Computed values

We ran harmonic transition-state theory on optB88-vdW//rev-vdW-DF2 on SiH3Cl* → SiH3* + Cl* on CsCl-type RuSi(110), Ru/Si termination, 3.1 PF3 per nm² precoverage (0.97 nm² of surface per periodic cell) (remark: the same calculation in rev-vdW-DF2 missed its lab check on clean surfaces' barriers; the barrier may be too high, as the path starts above the reactants' lowest state) and found that its log10(k_rev/s⁻¹) at 300 °C, per site at unit coverages is 7.7 and its common logarithm of the reaction probability per surface collision from the gas phase at 300 °C, layer blocking not included is -0.3.

When one CH4 molecule in GeSe2 glass (at one cell's bottleneck, in a ring of 10 Ge and 10 Se atoms, centred 2.56 Å from the nearest atom of the undisturbed glass, closest contact H to Se 2.61 Å) is calculated with r²SCAN+rVV10 (remark: not checked against measurements; a learned potential made the glass), the permeation barrier (highest point on the lowest-barrier path through the glass, relative to the free gas) is 0.53 eV, the Ea for diffusion (highest transition state on the easiest route through the glass vs. the most stable site) is 0.74 eV and the zero-point contribution to the permeation barrier is 0.07 eV.

When an O atom (neighbours In at 2.19 Å (which has 6 O), In at 2.23 Å (6 O), In at 2.29 Å (6 O), In at 2.36 Å (6 O)) in a-In-Ga-O (cation ratio In:Ga = 3:1) (quenched sample no. 6, free of defects, convolved with a 1 eV broadening function, energies calibrated on the observed peak of ZnO) is calculated with r²SCAN with half a core hole (remark: such values missed their lab check; a learned potential made the glass), the E_onset (O K-edge, σ = 0.25 Mb) is 530.90 eV, the center of mass of the O K-edge XAS spectrum between 528 and 548 eV is 538.12 eV, the 1st peak energy in O K-XANES (of 5 peaks) is 532.4 eV, the position of the 2nd of 5 oxygen K-edge absorption peaks is 536.8 eV, the hν at O K-edge XAS peak 3 of 5 is 538.8 eV and the location of the 4th of 5 maxima in the O K-edge absorption cross-section is 542.1 eV.

We ran HSE06 on Os_In in bixbyite indium oxide (charge +3, spin 1, on the In site with 6 O at a mean 2.19 Å, about C2 symmetry, nucleus: In with 6 O at 2.10 to 2.34 Å, 3.41 Å from the atom with the most spin, mean of 2 alike) and found that its CQ(¹¹⁵In) is 187 MHz, its electric field gradient asymmetry parameter is 0.63, its ∫(ρ↑ − ρ↓) dV over the atom's Voronoi cell is 0.009 electrons, its atomic s spin population ρs (PAW sphere) is 0.004 electrons, its spin-up minus spin-down p occupation in the atom's PAW sphere is 0.005 electrons and its d contribution to the site's PAW-sphere spin magnetisation is 0.002 electrons.

When the (Si_Hf–Si_Hf) defect complex in ordered Hf0.5Zr0.5O2 (Pc, No. 7) (polar orthorhombic phase, Hf and Zr in alternate (001) planes, charge -1, spin 1/2, about C1 symmetry, nucleus: Hf with 7 O at 2.10 to 2.24 Å, 3.68 Å from the atom with the most spin) is calculated with PBEsol on HSE06 geometries (remark: this charge is never the stable one), the ∫(ρ↑ − ρ↓) dV over the atom's Voronoi cell is 0.013 electrons.

When C2H4 on bare beta-Si3N4(0001) (undissociated, 0.67 molecules/nm²) is calculated with rev-vdW-DF2//r²SCAN+rVV10 (remark: not checked against measurements; the surface is metastable, as it has a lower form), the adsorption energy, negative when adsorption is favourable is -2.58 eV.

When an O atom (bonded to 3 Ga; 2.36 Å from the defect) at an O vacancy holding two H (charge 0; as two H on metals; the missing O was bonded to 3 Ga; nearest metals Ga at 2.0 Å, Ga at 2.1 Å, Ga at 2.5 Å, Ga at 3.4 Å and In at 3.5 Å) in amorphous In-Ga oxide (In:Ga = 1:5) is calculated with r2SCAN (remark: not checked against measurements; a learned potential made the glass; with the core hole its sign may differ), the initial-state O 1s binding energy relative to the average for oxygen in the defect-free film is 0.26 eV and the initial-state contribution to the O 1s binding energy shift, referenced to the same atom with no defect present is 0.17 eV.

When an O atom (bonded to 1 In and 2 Ga; 3.94 Å from the defect) at an O vacancy holding two H (charge 0; as two H on metals; the missing O was bonded to 1 In and 2 Ga; nearest metals Ga at 2.0 Å, Ga at 2.2 Å, In at 2.3 Å, Ga at 2.8 Å and Ga at 3.5 Å) in a-In-Ga-O (cation ratio In:Ga = 1:2) is calculated with LAK on r²SCAN geometries (remark: such values missed their lab check; a learned potential made the glass), the ¹⁷O quadrupole coupling constant (C_Q) is 4.07 MHz.

We ran r²SCAN with semicore states on an O atom (bonded to 4 Zn at 1.93 to 2.08 Å) in a-Ga-Zn-O (cation ratio Ga:Zn = 1:5) (pristine, quenched model 6) (remark: such values missed their lab check; a learned potential made the glass) and found that its ¹⁷O quadrupole coupling constant (C_Q) is -1.96 MHz.

We ran PBEsol on r²SCAN geometries on Rh diffusion via vacancies in WC (tungsten carbide) (P-6m2, No. 187) (replacing carbon, with a carbon-site vacancy as its partner) (remark: not checked against measurements; the host rearranges differently round the pair and the lone vacancy) and found that its binding energy of the solute–vacancy pair (positive values mean binding) is 1.16 eV.

When the (V_Ga–Ca_Ga) defect complex in α-gallium nitride (total magnetic moment 1 μB for q = -1 and 2 μB for q = -2, metastable configuration at q = -1) is calculated with HSE06 (remark: may be a broken-symmetry spin state; one charge is never the lowest (negative U); the pair isn't bound at some charges), the (-/2-) CTL above the VBM is 1.62 eV and the (-/2-) CTL below the CBM is 1.60 eV.

When a single Fe atom adsorbed on clean TiC(100) is calculated with transition-state theory on rev-vdW-DF2 with r²SCAN+rVV10's prefactor (remark: the same calculation in r2SCAN+rVV10 missed its lab check on barriers), the single-path hopping rate in the most favorable direction at 25 °C is 8.4e+07 s⁻¹, the single-path hopping rate in the most favorable direction at 100 °C is 7.7e+08 s⁻¹, the single-path hopping rate in the most favorable direction at 250 °C is 9.6e+09 s⁻¹ and the single-path hopping rate in the most favorable direction at 400 °C is 3.9e+10 s⁻¹.

We ran r²SCAN+rVV10 on the etch step O2(g) → O (on 1 Mo and 1 S) + O (on 3 Mo) (O2 breaking its O-O bond) on defective monolayer MoS2 (one top-layer V_S per 16 top S sites) (computational cell spanning 1.40 nm² in the surface plane) and found that its μ⊥(TS) − μ⊥(initial surface) per cell, positive toward the vacuum is -0.05 e Å and its shift in the cell's outward dipole moment in the adsorbed-product state, referenced to the surface before the step is -0.06 e Å.

When P_Si in zircon-type ZrSiO4 (charge 0, spin 1/2, about Cs symmetry, nucleus: O with 1 P at 1.52 Å and 2 Zr at 2.28 to 2.31 Å, 2.28 Å from the atom with the most spin) is calculated with r²SCAN on HSE06 geometries (remark: this charge is never the stable one), the nuclear quadrupole coupling constant of ¹⁷O is -5.13 MHz and the ∫(ρ↑ − ρ↓) dV over the atom's Voronoi cell is 0.029 electrons.

We ran PBEsol on vacancy-mediated Pd diffusion on the Ta sublattice in θ-tantalum nitride (P-6m2, No. 187) (path: the lowest for long-range travel within one plane) (remark: a rival form or path lies close; not checked against measurements) and found that its migration volume ΔVm = ∂Em/∂P is 3.0 Å³, its strain derivative of the migration barrier for biaxial strain in the (001) plane (tensile positive) is -154 meV/%, its minimum strain derivative of the migration barrier over orientations, uniaxial stress along [100] (tensile strain positive) is -99 meV/% and its largest (most positive) strain coefficient of the migration energy among orientations, under uniaxial tension along [100] is 35 meV/%.

We ran r²SCAN+rVV10//rev-vdW-DF2 on TiCpCl3 adsorbed on Si/Ti-terminated C54-TiSi2(131) (axes a < b < c) (remark: the same calculation in rev-vdW-DF2 missed its lab check on binding energies; some starts fell apart, so it may be short-lived) and found that its ΔG_ads (harmonic approximation, 200 °C, 10 Pa) is -1.49 eV, its ΔG_ads (harmonic approximation, 300 °C, 10 Pa) is -1.21 eV and its ΔG_ads (harmonic approximation, 400 °C, 10 Pa) is -0.93 eV.